Computed values

With LC-ωPBE-D3(BJ)/SMD//B3LYP-D4, we obtain for the Ge–O bond-breaking reaction between OH⁻ and GeF3-OSi(OH)3 (germanium silicate in the cluster approximation) under aqueous conditions (3 additional explicit H₂O, etchant at 1 mol L⁻¹, associative reaction path) (remark: this method missed its lab check; the change with temperature is unreliable) a log10 of the Eyring rate per bond in s⁻¹ (80 °C, 1 mol/L of etchant) of 6.9.
Calculations on a lattice Al atom given an initial recoil energy in AlAs (F-43m) (struck atom coordinated to 4 As, 144 atoms per cell, 0 K, momentum transfer along [0.34 0.92 -1], 49° off the direction to a bonded atom, Al lying 3.9 Å downrange at a lateral offset of 1.0 Å) with r²SCAN molecular dynamics (remark: not checked against measurements; from the kinematics of one head-on collision with a free atom) yield a minimum H ion energy to give the threshold recoil (for any lasting damage) of 68.6 eV, a minimum He ion energy to give the threshold recoil (for any lasting damage) of 21.2 eV, a minimum B ion energy to give the threshold recoil (for any lasting damage) of 11.7 eV, a minimum F ion energy to give the threshold recoil (for any lasting damage) of 9.82 eV, a minimum Ar ion energy to give the threshold recoil (for any lasting damage) of 9.89 eV and a minimum As ion energy to give the threshold recoil (for any lasting damage) of 12.2 eV.
With r²SCAN on HSE06 geometries, we obtain for the (Cu_i–Si_Hf) defect complex in monoclinic HfO2 (P2_1/c) (charge 0, spin 1/2, about C1 symmetry, nucleus: Hf with 7 O at 2.04 to 2.24 Å, 5.13 Å from the atom with the most spin) a net spin on the atom (in its Voronoi cell) of 0.006 electrons.
With DD-PBE0 on HSE06 geometries, we obtain for the point defect Ir_i in GaN (charge +2, spin 1/2, about Cs symmetry, nucleus: Ir with 3 N at 1.74 to 2.18 Å and 4 Ga at 2.33 to 2.73 Å, part of the defect and with the most spin) (remark: transition-metal guests' couplings missed their lab check; this charge is never the stable one; much of the isotropic part may be the PAW potential's error; the PAW potential made test molecules' isotropic parts too large; the orbital term is left out, and may be large; the isotropic part lacks core polarization) an isotropic ¹⁹³Ir hyperfine coupling a of -17.0 MHz.
With r²SCAN, we obtain for an In atom (bonded to 6 O; 3.33 Å from the defect) at interstitial H (charge +1; as a hydroxyl; nearest metals In at 2.4 Å, Zn at 2.6 Å, In at 2.6 Å, In at 2.9 Å and Ga at 3.0 Å) in amorphous InGaZnO_x (In/Ga/Zn molar ratio 3/1/1) (remark: such values missed their lab check, which had only other elements; a learned potential made the glass; the sign means little, as η is near 1) a quadrupole coupling C_Q of ¹¹⁵In of -121 MHz and a field-gradient asymmetry η of 0.99.
With PBEsol ΔSCF on r²SCAN geometries, we obtain for a Ti atom (bonded to 6 N at 1.77 to 2.42 Å; bonded to the added N; 0.3 Å outside the electrode's outer plane) at N on O's site (2.0 Å into the amorphous Ta2O5 from the electrode's outer plane) in a stack of TiN(001)/a-Ta2O5/TiN(001) stack with 5.2 extra O atoms per nm² (remark: atoms' shifts narrowly missed their lab check; one small model of the interface) a core-level Ti 2p3/2 binding energy (from the Fermi level, calibrated to one measured line) of 455.82 eV, a core-level Ti 2p binding-energy shift (relative to the mean line inside the electrode without the defect) of 0.32 eV, an initial-state part of the Ti 2p shift (relative to the mean line inside the electrode without the defect) of -0.25 eV and a final-state (screening) part of the Ti 2p shift (relative to the mean line inside the electrode without the defect) of 0.57 eV.
Calculations on W(NtBu)2(NMe2)2 adsorbed on a free monolayer of WSe2 (coverage 0.66 per nm², intact) with ωB97M-V//r²SCAN+rVV10 (remark: not checked against measurements) yield an adsorption energy (negative if bound) of -1.01 eV.
Calculations on (001)-oriented polar orthorhombic Hf0.5Zr0.5O2 (space group Pca2_1) between short-circuited tantalum-terminated TaN(111) electrodes (8 cation planes thick, ordered alloy, rock-salt TaN strained to fit the film, abrupt single-domain model, polarization counted from cubic fluorite, with 1/2 O removed and 1/2 F added for each outermost cation at its top interface) with TASK on r²SCAN+rVV10 geometries (remark: not checked against measurements; an electrode reconstructed) yield a difference between the polarities in the two interfaces' mean electron barrier (polarized up minus down) of -0.26 eV.
Calculations on the (Se_Si–Au_Si) defect complex in Si (charge +2, spin 1/2, about Cs symmetry, nucleus: Si with 3 Si at 2.32 to 2.38 Å and 1 Au at 2.43 Å, 4.04 Å from the atom with the most spin, mean of 2 alike) with HSE06 yield a net spin on the atom (in its Voronoi cell) of 0.077 electrons, a net s spin on the atom (in its PAW sphere) of 0.003 electrons, a net p spin on the atom (in its PAW sphere) of 0.026 electrons and a net d spin on the atom (in its PAW sphere) of 0.003 electrons.
With r²SCAN+rVV10, we obtain for the reaction Nb-O + H2S → Nb-SH + H-O of one molecule with one Nb-O bond in Nb2O5 glass (for one 3.39 Å Nb–O bond chosen for its low-energy transition state, attacked Nb coordinated by 5 O, leaving O by 2 Nb, Nb–O–Nb angles 113° and 134° to that bond) (remark: not checked against measurements; a learned potential made the glass; other bonds change too; the search is unsure in glasses with a metal; counted from a lower form of the glass) an energy of the molecule beside the bond before it reacts (relative to the free gas and the empty glass) of -0.32 eV.
With r²SCAN+rVV10 with HSE06 band edges, we obtain for the point defect Ir_Mo in 3R-MoS2 a highest stable charge of 1 e and a lowest stable charge of -1 e.
Calculations on the point defect Ag_Zn in OZn (ground-state structure at each charge state q) with DD-r²SCAN (remark: not checked against measurements) yield a relaxation volume (charge +1, Fermi level at the valence band top) of 7.9 Å³, a relaxation volume (charge +1, Fermi level at the conduction band bottom) of 10.4 Å³, a slope of the formation energy with tensile biaxial strain in the (001) plane (charge +1, Fermi level at the valence band top) of -136 meV/%, a slope of the formation energy with tensile strain under uniaxial stress along [100] (charge +1, Fermi level at the valence band top, minimum over orientations) of -74 meV/% and a slope of the formation energy with tensile strain under uniaxial stress along [100] (charge +1, Fermi level at the valence band top, maximum over orientations) of -19 meV/%.
With r²SCAN on r²SCAN+rVV10 geometries, we obtain for a surface Al atom (bonded to 6 Al, and to C of the adsorbate; 0.6 Å above the adsorbate-free surface's top heavy atom) beside the adsorbed product of the step AlMe3 → AlMe2* + Me* on uncovered (111) face of aluminum (surface coverage 0.91 nm⁻²) (remark: the product may have lower forms) a Bader charge of Al (ground state) of 1.00 e and a Bader charge of Al (with the core hole, counting its charge) of -0.24 e.
With r²SCAN+rVV10, we obtain for Gd:Hf0.25Zr0.75O2 in the antipolar Pbca phase, 6.25 cation% Gd, with compensating V_O on 1.56% of O sites (fully relaxed, single Zr23Hf7Gd2O63 SQS) an effective coordination number of Gd of 6.4, a mean bond length of Gd of 2.293 Å, an effective coordination number of Zr of 6.7, a mean bond length of Zr of 2.148 Å, an effective coordination number of Hf of 6.7 and a mean bond length of Hf of 2.130 Å.
Calculations on an O atom (bonded to 2 In and 1 Ga at 1.82 to 2.19 Å) in amorphous indium gallium oxide with an atomic In:Ga ratio of 1:2 (defect-free, melt-quenched sample 6) with r²SCAN with semicore states (remark: such values missed their lab check; a learned potential made the glass) yield a quadrupole coupling C_Q of ¹⁷O of 5.49 MHz.
Calculations on the reaction CO* → C* + O* on Al/Co-terminated CoAl(110) precovered with 6.6 AlCl per nm² (A = 0.91 nm²) with rev-vdW-DF2 (remark: not checked against measurements) yield a reaction energy (each species adsorbed separately) of 0.54 eV.
With ωB97X-D3(BJ), we obtain for the gas-phase reaction TaBr3I2 + HI → TaBr2I3 + HBr a Ta-Br distance (reacting bond in the first reactant) of 2.42 Å, a Ta-Br Mayer bond order (reacting bond in the first reactant) of 1.21, a Hirshfeld charge on the Ta in the first reactant of 0.42 e, a H-I distance (reacting bond in the second reactant) of 1.61 Å and a H-I Mayer bond order (reacting bond in the second reactant) of 0.99.
Calculations on the third transition state of the Si-Ge bond rupture mechanism in the wet etching of SiGe by aqueous OH⁻ (cluster model Si(GeH3)(OH)F-GeH3) (3 further explicit waters, etchant at 1 mol/L, associative path; at this point: H transfer) with B3LYP-D4/C-PCM yield a Si-Ge distance (bond to the leaving group) of 4.155 Å and a magnitude of the imaginary frequency of 1334 cm-1.
With DD-PBE0 on HSE06 geometries, we obtain for the point defect Ir_i in alpha-Al2O3 (R-3c) (charge 0, spin 1/2, about C1 symmetry, nucleus: O with 4 Al at 1.90 to 2.00 Å and 1 Ir at 2.48 Å, 2.48 Å from the atom with the most spin) (remark: this charge is never the stable one; the sign means little, as η is near 1) a quadrupole coupling eQVzz/h of ¹⁷O of -1.43 MHz.
Calculations on the aqueous cleavage of the Ti-O bond of Ti(OH)3-OTi(OH)3 (a cluster model of TiO2) by water (no further explicit waters, etchant at 1 mol/L, hydrolysis) with PBE0-D3(BJ)/SMD//B3LYP-D4 (remark: this method missed its lab check; the metal has fewer neighbors than in many solids, so may react far more easily than its film; the metal may hold too few waters; ωB97M-V's barriers on metals are below measured ones; forms with a further bridge, which can be much lower, were left out) yield a Gibbs energy barrier at 25 °C (largest rise from the reactants or any minimum reached first) of 48.8 kJ/mol and a log10 of the Eyring rate per bond in s⁻¹ (25 °C, in pure water) of 4.2.
Calculations on the reaction HfCp2Cl2* + SiH3* → HfCp2Cl* + SiH3Cl* on Si-terminated HfSi(210) (axes b < c < a) with RPBE//rev-vdW-DF2 (remark: this method puts whole depositions too far uphill) yield a reaction energy (each species adsorbed separately) of 0.90 eV.
Calculations on C_N-doped cubic BN (F-43m) at 3.12% N-site occupancy (2.7×10^21 cm^-3) (ordered neutral dopants, r2SCAN lattice parameters of the pristine host, site symmetry -43m, spin-orbit coupling neglected) with r²SCAN (remark: the same calculation in HSE06 missed its lab check; another form is close in energy, and other methods may prefer it) yield a calculated change in the band gap (undoped host with as many holes in jellium) of 0.053 eV, an optical effective mass (undoped host with as many holes in jellium) of 0.729 m_e and a unscreened plasma energy (undoped host with as many holes in jellium) of 2.24 eV.
With r²SCAN+rVV10, we obtain for a loss peak (mostly the O-H stretch of hydrogen-bonded OH bonded to Si) in the infrared difference spectrum (after less before, reacting groups only, field normal to the surface, 20 cm-1 line width) of the step O-Ru(C5H5)* + H2O → O-Ru(OH)* + CpH (earlier: RuCp2 binds at O-H and loses Cp as CpH) on α-cristobalite SiO2(101) with 4.9 single silanols per nm² (1.6 nm² cell) (remark: such values missed their lab check in r2SCAN+rVV10; the product may have lower forms) a harmonic wavenumber of 3530 cm-1.
Calculations on an In atom (bonded to 5 O; to 6 O without the defect; 2.41 Å from the defect) at an O vacancy holding one H (charge +1; as H on metal; the missing O was bonded to 3 In; nearest metals In at 2.0 Å, In at 2.3 Å, In at 2.4 Å, In at 3.1 Å and In at 3.2 Å) in amorphous indium zinc oxide with an atomic In:Zn ratio of 2:1 with LAK on r²SCAN geometries (remark: such values missed their lab check, which had only other elements; a learned potential made the glass; the structure isn't a minimum in HSE06) yield a quadrupole coupling C_Q of ¹¹⁵In of -309 MHz.
With r²SCAN+rVV10, we obtain for a Sn adatom on bare TiC(100) a distance to the nearest C atom (at the easiest hop's saddle) of 2.20 Å, a height above the clean surface's outermost atom (at the easiest hop's saddle) of 2.16 Å, a Bader charge (at the easiest hop's saddle) of 0.36 e and a magnitude of its Hirshfeld spin moment (at the easiest hop's saddle) of 0.43 μB.
Calculations on vacancy-assisted Au migration in NNb (P-6m2) (Nb-site species + V_Nb pair, chemical-potential range cut off by elemental precipitation or spontaneous vacancies, stability against other compounds not imposed) with PBEsol on r²SCAN geometries (remark: the same calculation in r2SCAN missed its lab check; diffusion in real samples may be far faster) yield an activation energy of diffusion with equilibrium vacancies (Nb-rich) of 5.89 eV and an activation energy of diffusion with equilibrium vacancies (N-rich) of 3.22 eV.
Calculations on an O atom (neighbours Ga at 1.87 Å (which has 4 O), Zn at 1.94 Å (4 O), In at 2.13 Å (5 O); 2.86 Å from the defect) at an O vacancy (charge +2; the missing O was bonded to 1 In and 2 Zn; nearest metals Zn at 1.9 Å, Zn at 2.2 Å, Zn at 2.6 Å, In at 3.0 Å and In at 3.4 Å) in amorphous InGaZnO_x (In/Ga/Zn molar ratio 1/1/4) (1 eV line broadening, absolute energy scale set by the measured peak of ZnO) with r²SCAN with half a core hole (remark: such values missed their lab check; a learned potential made the glass) yield an onset of the O K-edge absorption (where the cross-section reaches 0.25 Mb) of 531.30 eV, a centroid of the O K-edge absorption (over 528 to 548 eV) of 538.67 eV, a peak energy of the O K-edge absorption (1st of 3 peaks) of 534.9 eV, a peak energy of the O K-edge absorption (2nd of 3 peaks) of 536.7 eV and a peak energy of the O K-edge absorption (3rd of 3 peaks) of 544.5 eV.
With rev-vdW-DF2, we obtain for the reaction AlCl3* → AlCl2* + Cl* on Al-terminated Al3Ti(110) precovered with 6.4 I per nm² (1.4 nm² cell) (remark: this method missed its lab check on clean surfaces' barriers; the layer has a lower arrangement that the search missed; the saddle has no imaginary mode on a rigid slab; getting through the layer probably has a higher barrier; the saddle is mainly another motion than the bond's breaking) an energy of the transition state relative to the gas-phase reactant of 0.60 eV.
Calculations on the CH2CH2CH2CH2CH2CH2 ring adsorbed on Ir(100) with RPBE//rev-vdW-DF2 (remark: the same calculation in rev-vdW-DF2 missed its lab check) yield an adsorption energy (negative if bound) of 0.35 eV and a formation energy (against CH4(g) and H2(g)) of 5.06 eV.
Calculations on the reaction InCl(g) → InCl* (adsorption of a growth species) on GaAs (111)B (clean, 2x2 reconstruction) (surface supercell of 1.66 nm²) with HSE06-D3(BJ)//r²SCAN+rVV10 (remark: not checked against measurements; a bond of the slab itself opens) yield an adsorption energy (negative if bound) of -1.18 eV.
With transition-state theory on ωB97M-V//r²SCAN+rVV10, we obtain for the reaction O-H* + SnH4 → O-SnH3* + H2 (first ligand exchange) on hydroxylated rutile SnO2(110) at terminal and bridging OH coverages of 4.7 and 4.7 per nm² (surface supercell of 1.29 nm²) (remark: r2SCAN+rVV10 missed its lab check on barriers; sensitive to the slab's thickness) a log10 of the rate constant of crossing the barrier in s⁻¹ (from the adsorbed state, 300 °C) of 1.8 and a log10 of the rate constant of crossing the barrier in s⁻¹ (from the adsorbed state, 400 °C) of 3.3.
With PBEsol on r²SCAN geometries, we obtain for La on Si's site in CoSi2 (Fm-3m) (remark: not checked against measurements) a solution energy (against bulk La and bulk Si) of 3.23 eV.